Calculated properties

[r²SCAN on HSE06 geometries] monoclinic HfO2 (space group P21/c), Ca on Hf's site next to W on Hf's site, charge -2, spin 1, about C1 symmetry, nucleus: W with 7 O at 1.97 to 2.21 Å, part of the defect and with the most spin: spin density integrated over the atom's Voronoi cell = 1.445 electrons
[r²SCAN on HSE06 geometries] 4H-carborundum (space group P6_3mc), complex formed by a Si-on-C antisite defect and Ga incorporated on the Si sublattice, 4H polytype, charge 0, spin 1/2, on the hexagonal site of Si and the quasi-cubic site of C, about Cs symmetry, nucleus: C with 4 Si at 1.86 to 1.89 Å, 6.19 Å from the atom with the most spin, mean of 2 alike: spin density integrated over the atom's Voronoi cell = 0.030 electrons